When the aqueous cleavage of the Si-O bond of SiF3-OH by OH⁻ (plus 3 explicit H2O, etchant conc. 1 M, proceeding associatively) is calculated with PBE0-D3(BJ)/SMD//B3LYP-D4 (remark: this method missed its lab check), the Gibbs energy barrier at 25 °C (largest rise from the reactants or any minimum reached first) is 65.8 kJ/mol and the log10 of the Eyring rate per bond in s⁻¹ (25 °C, 1 mol/L of etchant) is 1.3.